half-Heusler LiMgSb by DFT-r2SCAN => heat of formation -0.5 eV per atom
Br3 Ca1 I1 Sr1 (Pc) by r2SCAN+rVV10 => heat of formation -2.2 eV per atom
Al1 H1 Ti2 Zr1 (P4/mmm) by DFT-r2SCAN => heat of formation -0.4 eV per atom
O6 Rh1 Sr3 Y1 (R-3c) by DFT-r2SCAN => heat of formation -2.8 eV per atom
Ru1 Sb1 Sc1 (F-43m) by DFT-PBEsol => heat of formation -0.5 eV per atom
LuGaSeS (R3m) by DFT-r2SCAN => heat of formation -1.4 eV per atom
titanium triselenide (TiSe3) (Cmcm) by r2SCAN+rVV10 => heat of formation -0.9 eV per atom
Ca1 Cs3 F5 (Immm) by DFT-r2SCAN => heat of formation -3.3 eV per atom
Ge3 La3 Ru2 (Cmcm) by DFT-r2SCAN => heat of formation -0.7 eV per atom
Ge1 Hf1 Ru1 (P-62m) by DFT-r2SCAN => heat of formation -0.8 eV per atom
Al1 Mo1 Si1 (P4/nmm) by DFT-r2SCAN => heat of formation -0.3 eV per atom
Ca1 Mg2 Sb2 (P-3m1) by DFT-r2SCAN => heat of formation -0.9 eV per atom
H2 Tc1 Ti2 (I4/mmm) by DFT-PBEsol => heat of formation -0.5 eV per atom
α-plumbic oxide by DFT-HSE06 => heat of formation -0.7 eV per atom; vs experiment: formation enthalpy -265.8 kJ/mol (α, 298 K)
LiScS2 (R-3m) by DFT-HSE06 => heat of formation -2.0 eV per atom
ternary skutterudite Ge3Ir2Se3 (R-3) by r2SCAN+rVV10 => heat of formation -0.5 eV per atom
Br2 Cs1 Ge1 I1 (Cmcm) by r2SCAN+rVV10 => heat of formation -1.1 eV per atom
Ge1 Mo1 Si1 (P4/nmm) by DFT-r2SCAN => heat of formation -0.3 eV per atom
sodium metaniobate (NaNbO3) (P-1) by DFT-r2SCAN => heat of formation -2.7 eV per atom; vs experiment: NaNbO3 (Pbcm): formation enthalpy -1315.9 kJ/mol (298 K)
Br2 N2 Nb1 Ta1 (Pmm2) by r2SCAN+rVV10 => heat of formation -1.2 eV per atom
Ba1 P2 Se6 Sn1 (P21) by r2SCAN+rVV10 => heat of formation -0.7 eV per atom
As1 O3 Th2 (C2/m) by DFT-r2SCAN => heat of formation -3.4 eV per atom
cesium silicofluoride (Cs2SiF6) (Fm-3m) by DFT-r2SCAN => heat of formation -3.4 eV per atom; vs experiment: formation enthalpy -2801 kJ/mol (298 K)
BaTaMoP2 (I-4m2) by DFT-r2SCAN => heat of formation -0.9 eV per atom